Simulation summary

[HSE06 on r²SCAN geometries] a-Ga-Zn-O (cation ratio Ga:Zn = 2:1), Zn atom (bonded to 5 O at 1.96 to 2.23 Å), defect-free, quenched sample 3 (remark: such values missed their lab check; a learned potential made the glass): quadrupole coupling C_Q of ⁶⁷Zn = 23.8 MHz
[PBE0-D3(BJ)//ωB97X-D3(BJ)] gas-phase formation of V(HCOO)Cl₃ and HCl from VCl₄ and HCOOH by protonolysis (remark: the same calculation in ωB97M-V missed its lab check on transition metals' reaction enthalpies): reaction enthalpy at 298 K = 25.3 kJ/mol
[a mean-field microkinetic model on rev-vdW-DF2 (worse than guessing on published processes)] thermal ALD of ZrAl3 on Al-terminated D023-ZrAl3(110) from Zr(N(CH3)2)3Cp, then Al(CH3)3, doses: 10 Pa for 2 s then 100 Pa for 10 s, with 5 s purges (remark: this model missed its lab check; the model has no sink for the precursor's carbon, so any that stays limits growth; no growth of ZrAl3, with solid C favoured; that may be false, as this functional puts deposition too far uphill; not yet steady): net Al growth per cycle (300 °C) = 0.059 atoms/nm², net Zr growth per cycle (300 °C) = 0.00 atoms/nm²
[binary-encounter-Bethe (BEB) theory on G0W0 levels//ωB97X-D3(BJ)] gaseous BMe(OEt), name: ethoxo(methyl)boron (remark: not checked against measurements): total electron-impact ionization cross section at 50 eV = 11.9 Å², total electron-impact ionization cross section at 70 eV = 12.7 Å², total electron-impact ionization cross section at 100 eV = 12.4 Å², total electron-impact ionization cross section at 200 eV = 9.88 Å², total electron-impact ionization cross section at 500 eV = 5.82 Å², total electron-impact ionization cross section at 1000 eV = 3.53 Å²
[rev-vdW-DF2] the reaction SiH3Cl* → SiH2Cl* + H* on Si-terminated tetragonal MoSi2(112) precovered with 4.0 N(CH3)2 per nm², 1.24 nm² cell (remark: this method missed its lab check on clean surfaces' barriers; it binds differently on the clean surface): energy of the transition state less that on the clean surface, both relative to the gas = 0.43 eV
[r²SCAN+rVV10//rev-vdW-DF2] chd adsorbed on Mo(110) precovered with 10.7 CO per nm², 1.12 nm² cell, chd: 1,3-cyclohexadiene (remark: the same calculation in rev-vdW-DF2 missed its lab check on clean surfaces; it binds differently on the clean surface): change in adsorption energy from the clean surface (positive if weaker) = 2.45 eV
[r²SCAN+rVV10] OH-terminated α-cristobalite SiO₂(101) with 4.9 OH nm⁻² as single silanols, reaction Si-O-H* + Zr(NMe2)4 → Si-O-Zr(NMe2)3* + HNMe2 (next cycle's ligand exchange; following O-H* + SiCl4 → O-SiCl3* + HCl and then O-SiCl3* + H2O → O-SiCl2(OH)* + HCl and then O-SiCl2(OH)* + H2O → O-SiCl(OH)2* + HCl and then O-SiCl(OH)2* + H2O → O-Si(OH)3* + HCl; the grafted Si is bonded to one O of the surface), 1.63 nm² cell: change in the cell's outward dipole (after the step, with any gaseous product gone, from the surface before the step) = 0.08 e Å
[ωB97M-V//ωB97X-D3(BJ)] gaseous BCl(hmds), name: (bis(trimethylsilyl)amido)chloroboron (remark: not checked against measurements): adiabatic ionization energy = 5.21 eV
[r²SCAN+rVV10] antipolar orthorhombic HfO₂ (space group Pbca) in which yttrium and gadolinium substitute for 6.25% and 6.25% of the cations, respectively, and 3.12% of the oxygen sites are left empty to compensate, stress-free, one quasi-random Hf28Y2Gd2O62 cell: mean Bader charge of Y = 2.25 e, mean Bader charge of Hf = 2.72 e, mean Bader charge of Gd = 2.22 e, mean Bader charge of O = -1.37 e
[DFT-r2SCAN] interstitial H near the interface of HfO2 on In-terminated InP(001), 4.5 Å into the InP from interface 2, the lower cation-terminated (001) face of InP against HfO2, bonded to 1 H at charge +1, bonded to 1 In at charge -1, Fermi level at the VBM of InP, against H2 molecules (remark: one site in one model; not checked against measurements): formation energy (charge 0) = 1.47 eV
[RPBE on r²SCAN geometries] V2N (P-31m), Sb migration by the interstitial mechanism (remark: not checked against measurements): migration barrier (within the (001) plane) = 2.51 eV, upper bound on the migration barrier (in all three dimensions) = 3.05 eV, solution energy at the highest saddle (against bulk Sb) = 9.48 eV
[harmonic transition-state theory on RPBE//rev-vdW-DF2] reaction Al(EtCp)Cl* → Al(EtCp)* + Cl* on Al/Co-terminated CoAl(110) (remark: an adsorbate's ring lies on the surface, and has nearly left its metal; the barrier may be too low, as DFT didn't follow the whole path): log10 of the forward rate constant in s⁻¹ (200 °C) = -0.5, log10 of the forward rate constant in s⁻¹ (300 °C) = 1.8, log10 of the forward rate constant in s⁻¹ (400 °C) = 3.3